Simulation summary

Task: estimate the r2SCAN+rVV10 result for Rb2AmCl5 (space group Pnma, no. 62).
Answer: volume 28.9 A^3/atom